Calculated properties

[PBEsol] Mg₃Zn₂O₅ (space group R-3m), at 2 gigapascals: effective mass of electrons = 0.31 m_e
[LDA] InGaZnO₄ (space group R3m): effective mass of electrons = 0.19 m_e; vs measured: InGaZnO4 (amorphous): electron mass 0.34 m_e
[rev-vdW-DF2] 2H-MoTe2 (space group P63/mmc), +0.75% biaxial strain in the (0001) plane: effective mass of electrons = 0.51 m_e
[r²SCAN+D3(BJ)] Zn4TeSe3 (space group P-43m): effective mass of electrons = 0.13 m_e
[PBE+D4] Cs3Bi2Br9 (space group P-3m1), +4.5% uniaxial strain along [1-100], other dimensions held: effective mass of electrons = 0.41 m_e
[PBE] LaTaO₄ (space group Cmc2₁), (001) in-plane biaxial strain of -1.2% (remark: doubtful): effective mass of electrons = 1.24 m_e
[r²SCAN+rVV10] InGaO₃ (space group Pnma): effective mass of electrons = 0.21 m_e
[r2SCAN] SrFBr (space group P4/nmm), lattice parameters set to SrFCl values: effective mass of electrons = 0.47 m_e
[vdW-DF2] Zn3As2O8 (space group C2/c): effective mass of electrons = 0.34 m_e
[LDA] ZrGeO₄ (space group P4/nbm): effective mass of electrons = 1.05 m_e
[LAK] Sr₂HfPbO₆ (space group Pmm2): effective mass of electrons = 0.26 m_e
[PBE] WO3 (space group Pm-3m), -2% uniaxial strain along [110] (remark: doubtful): effective mass of electrons = 0.24 m_e; vs measured: unstrained WO3 (P21/c): electron mass 0.9 m_e (298 K, approximate value)
[r2SCAN] KTaS₃ (space group R3m): effective mass of electrons = 0.47 m_e
[mBJ] Na4ZrCO6 (space group C2): effective mass of electrons = 2.04 m_e
[PBE] CdZnSn₂O₆ (space group R3), biaxially strained by +1% in the (0001) plane, cell otherwise fixed: effective mass of electrons = 0.15 m_e
[r²SCAN+rVV10] W₃MoSe₈ (space group Imm2), (001) in-plane biaxial strain of +1% (remark: doubtful): effective mass of electrons = 0.50 m_e